DFT results

| compound | space group | method | remark | result |
|---|---|---|---|---|
| Al9Ir2 | P21/c | r2SCAN+rVV10//rev-vdW-DF2 | - | formation enthalpy at 298 K including harmonic vibrational contributions -0.529 eV atom⁻¹ |
| β-niobium subnitride | - | RPBE//rev-vdW-DF2 | not checked against measurements | heat of formation at 298 K from solid niobium and N2 gas at 1 bar, with harmonic phonons -0.812 eV atom⁻¹ |
| ZrF4 (zirconium fluoride) | P21/c | rev-vdW-DF2 | not checked against measurements | heat of formation at 298 K from solid zirconium and F2 gas at 1 bar, with harmonic phonons -3.823 eV atom⁻¹ |
| Mo3B2 | P4/mbm | optB88-vdW//rev-vdW-DF2 | not checked against measurements | formation enthalpy at 298 K including harmonic vibrational contributions -0.355 eV atom⁻¹ |
| Ir4Si5 | P21/m | r2SCAN+rVV10//rev-vdW-DF2 | - | formation enthalpy at 298 K including harmonic vibrational contributions -0.705 eV atom⁻¹ |
| fcc nickel monohydride | - | RPBE//rev-vdW-DF2 | not checked against measurements | heat of formation at 298 K from solid nickel and H2 gas at 1 bar, with harmonic phonons 0.022 eV atom⁻¹ |
| rhombohedral aluminum trifluoride | - | RPBE//rev-vdW-DF2 | not checked against measurements | heat of formation at 298 K from solid aluminum and F2 gas at 1 bar, with harmonic phonons -3.351 eV atom⁻¹ |
| Zr3Si | P42/n | rev-vdW-DF2 | - | formation enthalpy at 298 K including harmonic vibrational contributions -0.572 eV atom⁻¹ |
| Al3Cu2 | P-3m1 | rev-vdW-DF2 | - | formation enthalpy at 298 K including harmonic vibrational contributions -0.167 eV atom⁻¹ |
| TaBr5 (tantalum(V) bromide) | Pnma | optB88-vdW//rev-vdW-DF2 | not checked against measurements | heat of formation at 298 K from solid tantalum and Br2 gas at 1 bar, with harmonic phonons -1.246 eV atom⁻¹ |
| C36 Zn2Nb | - | optB88-vdW//rev-vdW-DF2 | not checked against measurements | formation enthalpy at 298 K including harmonic vibrational contributions -0.142 eV atom⁻¹ |
| Rh7B3 | P63mc | optB88-vdW//rev-vdW-DF2 | not checked against measurements | formation enthalpy at 298 K including harmonic vibrational contributions -0.223 eV atom⁻¹ |
| MoP2 (molybdenum diphosphide) | Cmc21 | RPBE//rev-vdW-DF2 | not checked against measurements | harmonic formation enthalpy at 298 K relative to solid Mo and black P -0.517 eV atom⁻¹ |
| VBr2 (vanadium dibromide) | C2/m | r2SCAN+rVV10//rev-vdW-DF2 | not checked against measurements; open d shells are described poorly without a U | heat of formation at 298 K from solid vanadium and Br2 gas at 1 bar, with harmonic phonons -1.487 eV atom⁻¹ |
| rhodium sesquioxide(II) | - | optB88-vdW//rev-vdW-DF2 | not checked against measurements | heat of formation at 298 K from solid rhodium and O2 gas at 1 bar, with harmonic phonons -0.891 eV atom⁻¹ |
| Al22Mo5 | Fdd2 | optB88-vdW//rev-vdW-DF2 | - | formation enthalpy at 298 K including harmonic vibrational contributions -0.250 eV atom⁻¹ |